Calculated properties

r2SCAN meta-GGA gives trigonal Al2 Mn1 Os3 (space group P3̄m1) an E_f of -0.37 eV per atom.